* W solute at a symmetric Σ11 (113)/[1-10] tilt boundary in BCC Mo, solute coverage 1.01 atoms/nm²: RPBE (remark: the same calculation in r2SCAN missed its lab check; the solute's site lies off the boundary plane) segregation energy at the most stable site, relative to the most stable site in bulk Mo (negative = bound) 0.01 eV
* alpha-quartz SiO<sub>2</sub>, arsenic–aluminum complex (As<sub>Si</sub>–Al<sub>Si</sub>), charge -1, spin 1/2, about C1 symmetry, nucleus: O with 1 Si at 1.61 Å and 1 As at 1.84 Å, 1.84 Å from the atom with the most spin: DFT-HSE06 (remark: this charge is never the stable one) N<sub>p</sub>↑ − N<sub>p</sub>↓ in the atom's PAW sphere 0.178 electrons